outward diffusion of O at the Al-terminated RuAl(100) surface, 1.4 O atoms/nm², from its most stable site up to 2.15 Å deep to that on the surface by r2SCAN+rVV10 on rescaled rev-vdW-DF2 geometries (remark: not checked against measurements) -> overall activation energy (no ZPE) 0.48 eV
wurtzite-type ZnO(10-10), clean surface, etch step *OH + *OH → *O + H2O(g) (H2O forming from OH and a neighbouring OH; once the site has reacted with 2 HCl), 1.34 nm² cell by r2SCAN+rVV10 (remark: not checked against measurements; a better way to the gas may need less; the initial surface may have a lower form) -> overall barrier including desorption (largest rise from any state to a later one) 2.33 eV
Mo(110) with 5.4 Cl per nm² on its terrace, etch step *MoOCl3 + *Cl → MoOCl4(g) (the Mo is an adatom, and takes Cl from the terrace), 1.12 nm² cell by rev-vdW-DF2//r2SCAN+rVV10 (remark: not checked against measurements; the saddle may be that of another motion) -> overall barrier including desorption (largest rise from any state to a later one) 5.63 eV
Si(100)-(2×1)-H with singly H-terminated dimer atoms, reaction Si-H* + CoCp2 → Si-Co(C5H5)* + CpH (ligand exchange on a hydrogen-ended surface), 1.18 nm² cell by RPBE//r2SCAN+rVV10 (remark: not checked against measurements; a spin crossing wasn't calculated; its electronic state is in doubt) -> overall energy barrier including desorption (largest rise from any state to a later one) 1.79 eV
subsurface H migration toward the (111) surface of Al, 2.0 H atoms/nm², from its most stable site up to 2.15 Å deep to that on the surface by BEEF-vdW on rescaled rev-vdW-DF2 geometries -> overall activation energy (no ZPE) 0.14 eV
hydrogen-terminated Ge(110) surface, reaction SiH3(g) + H* → SiH4(g) (abstraction by a radical) at a surface Ge atom, 1.36 nm² cell by HSE06-D3(BJ)//r2SCAN+rVV10 with a CCSD(T) cluster correction (remark: r2SCAN+rVV10 missed its lab check on barriers; no saddle was found; the barrier from the intact adsorbed state is unknown) -> overall energy barrier including desorption (largest rise from any state to a later one) 0.19 eV
α-cristobalite SiO2(101) with 4.9 single silanols per nm², reaction O-H* + SiMe2(NMe2)2 → O-SiMe2(NMe2)* + HNMe2 (first ligand exchange), 1.63 nm² cell by r2SCAN+rVV10 (remark: this method missed its lab check on barriers; a higher saddle may lie on the way; includes a rearrangement after desorption) -> overall energy barrier including desorption (largest rise from any state to a later one) 0.52 eV
subsurface B migration toward the (110) surface of Ta, 1.6 B atoms/nm², from its most stable site up to 2.15 Å deep to that on the surface by r2SCAN+rVV10 on rescaled rev-vdW-DF2 geometries (remark: not checked against measurements) -> overall activation energy (no ZPE) 1.07 eV
chlorine-covered silicon (001) 2×1 surface, reaction GeH4(g) + Cl* → GeH3* + HCl(g) (exchange with a surface group; the two bonds swap partners) at a surface Ge atom next to Si, 2.36 nm² cell by r2SCAN+rVV10 (remark: not checked against measurements; includes a rearrangement after desorption) -> overall energy barrier including desorption (largest rise from any state to a later one) 1.51 eV
β-Si3N4(0001) with 6.0 NH2 and 6.0 NH per nm², reaction N-H* + Mo(NtBu)2(NMe2)2 → N-Mo(NtBu)2(NMe2)* + HNMe2 (first ligand exchange), 1.50 nm² cell by rev-vdW-DF2//r2SCAN+rVV10 (remark: r2SCAN+rVV10 missed its lab check on barriers; includes a rearrangement after desorption) -> overall energy barrier including desorption (largest rise from any state to a later one) 0.94 eV
N diffusion away from the bulk at the Si-terminated TaSi2(10-12) surface, 1.0 N atoms/nm², from its most stable site 2.15 to 4.3 Å deep to that up to 2.15 Å deep by rev-vdW-DF2 (remark: not checked against measurements; the saddle leads to a state with a displaced host atom) -> overall activation energy (no ZPE) 0.40 eV
near-surface O diffusion into the Al-terminated Al3Ti(110) slab, the most weakly bound atom of an adsorbed layer of 10.0 O atoms/nm² (7 per cell), with the others left on the surface, from its most stable site on the surface to that up to 2.15 Å deep by BEEF-vdW on rescaled rev-vdW-DF2 geometries (remark: not checked against measurements; the layer reconstructs the surface, and other reconstructions may be lower; metastable, as a structure with one of the layer's atoms under the surface lies lower) -> overall activation energy (no ZPE) 0.89 eV